First-principles data

MgAlInSnO<sub>6</sub> (R3) by rSCAN (remark: doubtful: it includes the strain energy of another functional's geometry) -> enthalpy of mixing ΔH<sub>mix</sub> from the R3 end members MgIn<sub>2</sub>SnO<sub>6</sub> and MgAl<sub>2</sub>SnO<sub>6</sub> 12.50 meV atom⁻¹